Within r²SCAN, SiPb (space group P63/mmc) (remark: doubtful: it includes the strain energy of another functional's geometry) is found to have an energy per atom referenced to the I-4m2 structure of 15.55 meV per atom. wurtzite AlSb was studied in PBE (remark: doubtful: it includes the strain energy of another functional's geometry), where its energy per atom referenced to the I-4m2 structure equals -245.2 meV per atom. zinc-blende SiGe (space group F-43m) was studied in PBE, where its energy per atom referenced to the I-4m2 structure equals -282.3 meV per atom. SnSi2 (space group I4/mmm) was studied in LDA (remark: doubtful: it includes the strain energy of another functional's geometry), where its energy per atom referenced to the I-4m2 structure equals 195.2 meV per atom. Within r²SCAN, ordered Sn0.5Ge0.5 (space group P63/mmc) (remark: doubtful: it includes the strain energy of another functional's geometry) is found to have an energy per atom referenced to the I-4m2 structure of 22.56 meV per atom. CsAlH4 (space group Cmc21) was studied in LDA (remark: doubtful: it includes the strain energy of another functional's geometry), where its energy per atom referenced to the I-4m2 structure equals -14.64 meV per atom. SiGa (space group P63/mmc) was studied in PET-OMAD-S (machine-learned potential), where its energy per atom referenced to the I-4m2 structure equals 88.71 meV per atom. Within PBEsol, beta-quartz GeO2 (space group P6222) is found to have an energy per atom referenced to the I-4m2 structure of 66.29 meV per atom. Within TPSS, ordered Cd0.5Hg0.5Se0.5Te0.5 (space group R3m) (remark: doubtful: it includes the strain energy of another functional's geometry) is found to have an energy per atom referenced to the I-4m2 structure of 8.49 meV per atom. Within WC, TiVO4 (space group Pmn21) (remark: doubtful: it includes the strain energy of another functional's geometry) is found to have an energy per atom referenced to the I-4m2 structure of 5.01 meV per atom.